DFT results

Within rev-vdW-DF2, RuH2(PF3)4 on Al-precovered (14.9 nm⁻²), Al-terminated RuAl(100) (slab area 1.61 × 10⁻¹⁴ cm² per cell) (remark: the layer is metastable) is found to have a max. Ru-P bond length (adsorbate) of 2.26 angstrom, a max. F-P bond length (adsorbate) of 1.58 angstrom and an internal Ru-H bond length of the adsorbate of 1.65 angstrom.